Computed values

Q: What does r2SCAN give for Cu₂InSn₂ in C2/c?
A: The closest Cu–Cu contact distance is 2.49 Å, the NN Cu–Sn separation is 2.58 Å and the NN Cu–In separation is 2.63 Å.

Q: What does r2SCAN+rVV10 give for C₁₇H₁₆O₂ in P-1?
A: The NN C–H separation is 1.08 Å, the NN C–O separation is 1.22 Å and the closest C–C contact distance is 1.38 Å.